{"formula": "Al3PAs2", "sg": "P3m1", "xc": "GW (G0W0@PBE)", "theoretical smallest direct gap [eV]": 2.800}
{"formula": "Cd2AsBr", "sg": "P3m1", "case": "on the lattice of Cd2AsI", "xc": "PET-OMAD-S+D3(BJ) (machine-learned potential)", "bulk modulus [GPa]": 19}
{"formula": "GaAlN2", "sg": "P3m1", "case": "-0.75% biaxial strain in the (11-20) plane", "xc": "GGA-PBE", "volume [Å³ per atom]": 11.1}
{"formula": "dhcp Al", "sg": "P63/mmc", "xc": "rSCAN", "density of states within about 0.2 eV of the Fermi level [states/eV per atom]": 0.368, "mean Fermi velocity [10⁵ m/s]": 13.40}
{"formula": "Mo2SSe2Te", "sg": "P3m1", "case": "+1.6% biaxial strain in the (0001) plane, other dimensions held", "xc": "DFT-LDA", "remark": "doubtful: the gap is so narrow that the bands may be crossed or inverted", "theoretical band gap [eV]": 0.14}
{"formula": "cubic SrTiO3", "case": "+3% biaxial strain in the (001) plane", "xc": "PET-OMat-S (machine-learned potential)", "lowest optical phonon at the zone centre (negative if imaginary) [cm⁻¹]": -260.9}
{"formula": "RbLiAu2", "sg": "P4/mmm", "case": "at 4 GPa", "xc": "r²SCAN", "remark": "doubtful", "mean Fermi velocity [10⁵ m/s]": 6.078}
{"formula": "GeBiSbTe4", "sg": "C2/m", "case": "+2% biaxial strain in the (001) plane", "xc": "GGA-PBEsol", "remark": "doubtful: the average over energy may be far from the value at the Fermi level itself, and can even change the other way", "density of states within about 0.4 eV of the Fermi level [states/eV per atom]": 0.445}